## Sc(NCO)$_{2}$⁺ + NCO + 2e⁻ channel in electron ionization of gas-phase Sc(NCO)$_{3}$
PBE0-D3(BJ)//ωB97X-D3(BJ) results
remark: not checked against measurements
thermochemical threshold E$_{th}$(0 K): 11.94 eV

## bare Pt(111) surface, reaction [C6H7N]* + Ru(tmm)(CO)3 → [C6H7N]Ru(tmm)(CO)2* + CO (Ru(tmm)(CO)3 = tricarbonyl(trimethylenemethane)ruthenium) at a full inhibitor layer of aniline (bound by aniline → aniline*; 1.8 per nm²), 1.67 nm² cell
r2SCAN+rVV10 results
remark: a spectator ligand has slipped on or left its metal; an unconfirmed saddle
transition-state Bader charge of the reacting N atom: -1.08 e
transition-state Bader charge of the reacting Ru atom: 0.89 e
transition-state Bader charge of the reacting C atom: 0.70 e

## polar orthorhombic (Pca21) Hf0.5Zr0.5O2 with Ca on 3.12% of the cation sites and compensating vacancies on 1.56% of the O sites, (001) film at +2% biaxial strain, one quasi-random Zr16Hf15CaO63 cell, single domain, axis 1 the long one and 3 along the polarization as counted from fluorite
LDA results
remark: not checked against measurements
d$_{33}$,f along the film normal: -5.78 pm/V

## P21/c-ZrO$_{2}$, clamped to the polar phase's (011) plane at -2% biaxial strain, in its own lowest orientation
r2SCAN+rVV10 results
CN_eff(Zr): 6.5
d$_{mean}$(Zr), bond length: 2.142 Å
CN_eff(O): 3.3
d$_{mean}$(O), bond length: 2.145 Å